- indium gallium zinc oxide (R3m), Sn on the In site (Sn_In), ordered approximant, net defect charge +1 e, 1×10²⁶ defects/m³, e-ph scattering omitted: PBEsol (partly with r2SCAN force constants) + T-matrix and Boltzmann transport (remark: the same calculation in r2SCAN missed its lab check on dopants that give free carriers; the real, disordered material conducts heat much less well) mean phonon-defect scattering rate from the mass change alone (3 THz) 0.27 ns⁻¹